DFT results

Crystal  Symmetry  System  Functional  Configurational energy relative to the ordered C2 structure containing 67% unlike pairs [meV per atom]
triclinic Ge2O6Sn  P1, No. 1  P1 order with 67% unlike pairs  optB88-vdW  -0.028